DD-RSH-CAM run on Zr₂CaTeO₈ (Cmmm, #65), substitutional P impurity at the O site (P_O) (next to 1 Ca, 1 Te and 1 Zr), sublattice concentration 1/16 finished: calculated widest band gap in the vicinity of the Fermi level = 3.192 eV, calculated energy of the lowest unoccupied state relative to the highest occupied state = 3.192 eV, net magnetic moment of the simulation cell (spin only) = 1 μB, largest single-site spin moment (m_max) = 0.198 μB
r2SCAN run on Pb2Sn2SeTe3 (C2/m), Cl substituting for Te (next to 4 Pb and 2 Sn), 8.33% Cl finished: calculated widest band gap in the vicinity of the Fermi level = 0.423 eV, calculated energy of the lowest unoccupied state relative to the highest occupied state = 0.000 eV
HSE06 run on Al₇NAs₆ (R3, #146), substitutional Hg impurity at the Al site (Hg_Al) (site 1 of 3), sublattice concentration 1/21 finished: calculated widest band gap in the vicinity of the Fermi level = 1.901 eV, calculated energy of the lowest unoccupied state relative to the highest occupied state = 0.000 eV
HSE06 run on Zn₅Cd₂S₆Se (R3m, #160) finished: calculated widest band gap in the vicinity of the Fermi level = 1.786 eV, calculated energy of the lowest unoccupied state relative to the highest occupied state = 1.786 eV